| Crystal | System | Theory | Result |
|---|---|---|---|
| transition state of the gas-phase oxidative addition Ir(acac)(cod) + SiH2Cl2 → Ir(SiH2Cl)(acac)(cod)Cl | singlet path; acac: acetylacetonate, cod: 1,5-cyclooctadiene | ωB97X-D3(BJ) | distance between the Si and Cl atoms of the bond being broken 2.21 Å; Mayer bond order of the breaking Si–Cl bond 0.82; r(Ir–Si) for the bond being formed 2.55 Å; Mayer bond order of the developing iridium–silicon bond 0.56; r(Ir–Cl) for the bond being formed 2.46 Å; Mayer bond order of the developing iridium–chlorine bond 0.43 |
| intermediate of the gas-phase ligand exchange MoCp2Cl2 + SiH3N(CH3)2 → Mo(N(CH3)2)Cp2Cl + SiH3Cl | spin multiplicity 1, reacting bonds limited to the existing Si-N and the new Mo-N | ωB97X-D3(BJ) | Si-Cl bond distance (bond that forms during the reaction) 3.07 Å; bond order (Mayer) of the Si–Cl bond formed on going from reactants to products 0.23 |
| reactant complex of the gas-phase ligand exchange Ti(N(CH3)2)2Cl2 + SiH3N(CH3)2 → Ti(N(CH3)2)3Cl + SiH3Cl | spin singlet | ωB97X-D3(BJ) | Si-Cl bond distance (bond that forms during the reaction) 3.11 Å; bond order (Mayer) of the Si–Cl bond formed on going from reactants to products 0.08 |
| transition state for gas-phase ligand exchange between SnCl₂ and SiF₄ to give SnClF and SiClF₃ | 2-step reaction in the singlet state, step 1 | ωB97X-D3(BJ) | Si-Cl bond distance (bond that forms during the reaction) 2.30 Å; bond order (Mayer) of the Si–Cl bond formed on going from reactants to products 0.70 |
| reactant complex (RC) for the ligand-exchange reaction IrCl₃ + SiH₃N(CH₃)₂ → Ir(N(CH₃)₂)Cl₂ + SiH₃Cl in the gas phase | 2S+1 = 3 | ωB97X-D3(BJ) | Si-Cl bond distance (bond that forms during the reaction) 3.32 Å; bond order (Mayer) of the Si–Cl bond formed on going from reactants to products 0.05 |
| reactant complex of the gas-phase oxidative addition Ru(Me-amd)2(CO) + SiH2Cl2 → Ru(Me-amd)2(SiH2Cl)Cl(CO) | singlet; Me-amd: N,N'-dimethylacetamidinate | ωB97X-D3(BJ) | r(Si–Cl) of the scissile bond 2.13 Å; Mayer bond index of the Si-Cl bond that the reaction cleaves 1.04; Ru-Si bond distance (bond that forms during the reaction) 2.35 Å; bond order (Mayer) of the Ru–Si bond formed on going from reactants to products 0.68; Ru-Cl bond distance (bond that forms during the reaction) 3.74 Å; bond order (Mayer) of the Ru–Cl bond formed on going from reactants to products 0.05 |